compound & symmetry & case & theory & work function [eV] \\
\hline
CrMo(110) surface & Pm-3m, cubic & 8.4 Å thick & MS-PBEl & 4.6 \\